Q: What does r2SCAN with spin–orbit coupling give for MgZr4O9 (space group C2/m)?
A: The SOC-corrected r2SCAN band gap is 4.28 eV.

Task: estimate the r2SCAN with spin–orbit coupling result for Cs2RbAu3Bi2 (space group #166).
Answer: SOC-corrected r2SCAN band gap 1.11 eV

Q: What does r2SCAN with spin–orbit coupling give for PtI2Cl2 (space group #65)?
A: The SOC-corrected r2SCAN band gap is 0.53 eV.

Task: estimate the r2SCAN with spin–orbit coupling result for Li2Ge4O9 (space group #29).
Answer: SOC-corrected r2SCAN band gap 3.70 eV

Task: estimate the r2SCAN with spin–orbit coupling result for LiCd2GaSe4 (space group #82).
Answer: SOC-corrected r2SCAN band gap 1.71 eV

Q: What does r2SCAN with spin–orbit coupling give for α-bismuth orthotantalate?
A: The SOC-corrected r2SCAN band gap is 3.27 eV.
In the lab, BiTaO4 (phase not stated) shows a band gap of 2.7 eV.

Task: estimate the r2SCAN with spin–orbit coupling result for Ba2Pd(OH)6 (space group #14).
Answer: SOC-corrected r2SCAN band gap 2.57 eV

Task: estimate the r2SCAN with spin–orbit coupling result for CeAg8Se6 (space group #148).
Answer: SOC-corrected r2SCAN band gap 0.63 eV